MgZnSe2 in P-4m2, P on Se's site, an ordered alloy by r2SCAN+rVV10 → unpaired electrons (charge +2) 1, unpaired electrons (charge 0) 1, unpaired electrons (charge -1) 0.0, local moment on the P atom (charge +2, in its PAW sphere) 0.29 μB, local moment on the P atom (charge 0, in its PAW sphere) 0.29 μB
amorphous 1:3:2 indium-gallium-zinc oxide, Zn atom (with a share of the trapped electrons; neighbours O at 1.93, 1.98 and 2.05 Å; nearest metal In at 2.56 Å; 2.19 Å from the defect) at an O vacancy holding one H (charge -1; as H on metal; the missing O was bonded to 2 In, 1 Ga and 1 Zn; nearest metals Ga at 2.1 Å, In at 2.2 Å, Zn at 2.2 Å, In at 2.4 Å and Zn at 3.2 Å) by r²SCAN (remark: such values missed their lab check; a learned potential made the glass; it may ionize in a larger cell; metals trap two of the electrons, and in HSE06 such forms are almost never as stable as charge +1) → quadrupole coupling C_Q of ⁶⁷Zn 15.3 MHz, field-gradient asymmetry η 0.44